gaseous GaH3(C2H4), name: (ethylene)trihydridogallium
functional: binary-encounter-Bethe (BEB) theory on Hartree-Fock orbitals with an ωB97M-V threshold
remark: not checked against measurements
peak electron-impact total ionization cross section (TICS): 9.49 Å²
incident electron energy at maximum ionization cross section: 70 eV